Calculated properties

- Sn<sub>2</sub>Al<sub>3</sub>NiSc<sub>3</sub> (space group P-62m, no. 189): DFT-r2SCAN Ni quadrupolar coupling magnitude 0.793 MHz, position of the highest-frequency peak in the nickel NQR spectrum 0.396 MHz, electric field gradient V<sub>zz</sub> at Al -1.74 ×10²¹ V/m², asymmetry parameter η of the Al EFG tensor 0.45, Al quadrupolar coupling magnitude 6.17 MHz, position of the highest-frequency peak in the aluminum NQR spectrum 1.78 MHz
- Pt<sub>4</sub>Co (space group I4/m, no. 87): r2SCAN + SOC MAE density -2.61 MJ/m³, MCA energy -1.2 meV per magnetic atom, spin contribution to the magnetization 0.59 T